With DFT-r2SCAN, we obtain for the (001) surface of Pd8In2Po [P4/mmm] a work function of 4.60 eV.